DFT results

Within DFT (LDA), WMoSe$_2$Te$_2$ in P$\bar{6}$m2 (+1% biaxial strain in the (0001) plane, other dimensions held) (remark: doubtful) is found to have a hole mass (harmonic mean over directions) of 0.973 m_e. ScInN$_2$ in P$\bar{4}$m2 was studied in PW91, where its hole mass (harmonic mean over directions) equals 1.148 m_e. RuFe$_3$C$_4$ in R3 (-1.5% biaxial strain in the (11-20) plane) was studied in GLLB-SC (remark: doubtful: the k-points may have missed a band edge, or a crossing of bands), where its hole mass (harmonic mean over directions) equals 2.044 m_e. ScAgBr4 in P2/m (-2.4% uniaxial strain along [001]) was studied in vdW-DF-C09, where its hole mass (harmonic mean over directions) equals 0.957 m_e, its energy relative to the unstrained cell equals 1.596 meV/atom and its uniaxial stress, positive in tension equals -0.761 GPa. Within DFT-r2SCAN, BaSrHf2O6 in P4/mmm (+1% uniaxial strain along [110]) (remark: doubtful) is found to have a hole mass (harmonic mean over directions) of 1.260 m_e. Pb$_2$AlNbO$_6$ in Amm2 was studied in DFT-PBE, where its hole mass (harmonic mean over directions) equals 0.434 m_e. GaAlSb2 in Cm was studied in DFT-PBE, where its hole mass (harmonic mean over directions) equals 0.140 m_e. Within DFT-PBEsol, Ti$_3$SiO$_8$ in C2/m (on the lattice of Sn3SiO8) is found to have a hole mass (harmonic mean over directions) of 2.135 m_e.